Computed values

We ran ωB97M-V with measured sublimation enthalpies on the reaction 1/2 [IrCl3]2(g) → Ir(s) + 3/2 Cl2(g) (remark: this method missed its lab check) and found that its ΔHr at 298 K is 0.41 eV. We ran ωB97M(2) with measured sublimation enthalpies on the reaction Ru(cymene)(chd)(g) + 16 O2(g) → Ru(s) + 16 CO2(g) + 11 H2(g) (chd: 1,3-cyclohexadiene, cymene: p-cymene) (remark: the same calculation in ωB97M-V missed its lab check) and found that its ΔHr at 298 K is -64.87 eV. We ran ωB97M(2) with measured sublimation enthalpies and rev-vdW-DF2's formation energy of the solid on the reaction RhCp(CO)2(g) + 2 Al(CH3)2Cl(g) → RhAl(s) + Al(CH3)Cl2(g) + CpH(g) + 3/2 C2H2(g) + 2 CO(g) + 5/2 H2(g) (remark: the same calculation in ωB97M-V missed its lab check) and found that its ΔHr at 298 K is 3.46 eV. We ran CCSD(T) with measured sublimation enthalpies on the reaction RhCp(CO)2(g) + 5/4 O2(g) → Rh(s) + 3/4 CpH(g) + CO2(g) + 9/4 CO(g) + 1/4 H2O(g) and found that its ΔHr at 298 K is -4.65 eV. We ran ωB97M-V with measured sublimation enthalpies on the reaction MoOCl4(g) + 2 H2O(g) → Mo(s) + 3/2 O2(g) + 4 HCl(g) (remark: this method missed its lab check) and found that its ΔHr at 298 K is 6.16 eV. We ran ωB97M-V with measured sublimation enthalpies and rev-vdW-DF2's formation energy of the solid on the reaction MoO2Br2(g) + 5/2 Si2H6(g) → MoSi2(s) + SiBr2(g) + 2 SiO(g) + 15/2 H2(g) (remark: this method missed its lab check) and found that its ΔHr at 298 K is -0.85 eV. When the reaction 7 Al(CH3CH(CH2)CH3)3(g) + Ti(N(CH3)2)4(g) → Al3Ti(s) + 4 Al(CH3CH(CH2)CH3)2(N(CH3)2)(g) + 13/2 CH3CH(CH3)CH3(g) + 13/2 CH3C(CH2)CH3(g) is calculated with CCSD(T) with measured sublimation enthalpies and rev-vdW-DF2's formation energy of the solid, the ΔHr at 298 K is -1.43 eV. When the reaction Ni(iPr-dad)2(g) + Al(CH3)3(g) → NiAl(s) + 5 CH3CCH(g) + 4 HCN(g) + 17/2 H2(g) (iPr-dad: 1,4-diisopropyl-1,4-diazabutadiene) is calculated with ωB97M-V with measured sublimation enthalpies and rev-vdW-DF2's formation energy of the solid (remark: this method missed its lab check), the ΔHr at 298 K is 14.93 eV.